Calculated properties

crystal & case & theory & remark & mean d_N-Ti at the adsorbate-surface interface [Å] & mean net Bader charge of the largest adsorbed fragment per molecule [e] & supercell dipole moment change from the uninhibited surface, positive when the positive end points to the vacuum [e Å] \\
\hline
pristine (100) surface of TiN & full inhibitor layer of aniline (bound by aniline → C6H6N* + ½ H2), 1.78 nm² cell, 4.5 molecules per nm² & r2SCAN+rVV10 & its electronic state is in doubt & 1.97 & -0.53 & -0.91 \\